First-principles data

Zn4Pt (#8) by r²SCAN => current spin polarisation (positive for majority spin) 0.00 %, lowest intraband plasma frequency over all polarization directions 3.98 eV, intraband plasma frequency maximised over crystal directions 4.65 eV, ρλ 17.8 10⁻¹⁶ Ω m², best-axis ρλ product 15.8 10⁻¹⁶ Ω m², ρλ along the worst axis 20.2 10⁻¹⁶ Ω m²
rock-salt ScS by r²SCAN => current spin polarisation (positive for majority spin) 0.00 %, lowest intraband plasma frequency over all polarization directions 6.71 eV, intraband plasma frequency maximised over crystal directions 6.71 eV, ρλ 8.6 10⁻¹⁶ Ω m², best-axis ρλ product 8.6 10⁻¹⁶ Ω m², ρλ along the worst axis 8.6 10⁻¹⁶ Ω m²
epsilon-NbN by r²SCAN => current spin polarisation (positive for majority spin) 0.00 %, lowest intraband plasma frequency over all polarization directions 4.18 eV, intraband plasma frequency maximised over crystal directions 4.22 eV, ρλ 11.9 10⁻¹⁶ Ω m², best-axis ρλ product 11.3 10⁻¹⁶ Ω m², ρλ along the worst axis 12.2 10⁻¹⁶ Ω m²
PdYSi2 (#63) by r2SCAN+rVV10 => current spin polarisation (positive for majority spin) 0.00 %, rms Fermi velocity 4.95 10⁵ m/s, lowest intraband plasma frequency over all polarization directions 3.86 eV, ρλ 16.2 10⁻¹⁶ Ω m², best-axis ρλ product 15.2 10⁻¹⁶ Ω m², ρλ along the worst axis 16.9 10⁻¹⁶ Ω m²